Calculations on IO2F (Cc) with rVV10 yield a mean distance from I to its 4 nearest neighbours of 1.980 Å.

Calculations on NaSr2InI5Br (P1) with r²SCAN yield a mean distance from I to its 4 nearest neighbours of 3.332 Å.

Calculations on K2Ca2I5Br (P1) with HSE yield a mean distance from I to its 4 nearest neighbours of 3.359 Å.